First-principles data

r2SCAN+SOC gives Rb2NaTlF6 (space group Fm-3m, No. 225) a valence-band spin splitting Δ_v of 0.00 meV, an α (VB spin splitting) of 0.00 eV Å, a conduction-electron spin splitting of 0.00 meV and a linear spin-splitting coefficient of the conduction band of 0.00 eV Å.